Calculated properties

At the HSE06 level, a two-dimensional crystal of MoSSe shows a calculated E$_g$^dir of 2.252 eV. At the PBEsol level, indium vanadate (InVO$_4$) (No. 65) shows a calculated E$_g$^dir of 0.593 eV.